{"compound": "Si(100)-(2×1), with one Cl on each dimer atom", "system": "etch step (*Si)2(*SiCl)SiCl + Cl(g) → (*Si)2SiCl2 + *SiCl• (Cl• breaking the Si-Si dimer bond; biaxially strained by -2%), 1.14 nm² cell", "method": "r2SCAN+rVV10", "length of the Si–Cl bond formed in the reaction, in the product geometry [Å]": 2.07}